| Formula | Symmetry | System | Theory | Remark | Surface energy [J/m²] |
|---|---|---|---|---|---|
| InGaNAs | P3m1 | (11-20) surface, 3.8 Å film | r2SCAN | - | 0.52 |
| O3-LiMoO2 | - | (10-10) facet, 4.0 Å film | r2SCAN | - | 1.84 |
| AuBaSbSe3 | P2_1/m | (010) facet, 8.1 Å film | HSE06 | doubtful: it includes the strain energy of another functional's geometry | 0.01 |
| Ge2LaMnPd | I-4m2 | (100) facet, 8.5 Å film | HISS | doubtful: it includes the strain energy of another functional's geometry | 1.58 |
| N3WY | Pmc2_1 | (010) facet, 5.9 Å film | r2SCAN+SOC | doubtful: it includes the strain energy of another functional's geometry | 0.88 |
| CuMg6Pd2 | P-3m1 | (11-20) facet, 9.1 Å film | PBEsol | - | 0.93 |
| Al3Cu2Rh | P4/mmm | (101) facet, 11.4 Å film | PBEsol | - | 1.76 |
| AgZnGaTe3 | Cm | (010) surface, 6.5 Å film | MACE-MPA-0+D3(BJ) (machine-learned potential) | - | 0.41 |
| TaNbWRu | F-43m | (110) surface, 9.0 Å film | WC | doubtful: it includes the strain energy of another functional's geometry | 3.09 |
| Pd2AuIn2 | P4/mbm | (100) surface, 3.7 Å film | PBEsol | - | 1.26 |
| Ga4ScTa2 | I4/mmm | (101) facet, 8.4 Å film | r2SCAN | - | 1.65 |
| PtCu3 | I4/mmm | (100) surface, 5.6 Å film | r2SCAN | - | 1.86 |